Computed values

4H-SiC (space group P63mc), vacancy of Si next to interstitial H, 4H polytype, charge -2, spin 1/2, on the quasi-cubic site of Si, about C1 symmetry by HSE06 → integrated spin density summed over all C sites 0.93 electrons, integrated spin density summed over all H sites 0.02 electrons, integrated spin density summed over all Si sites 0.05 electrons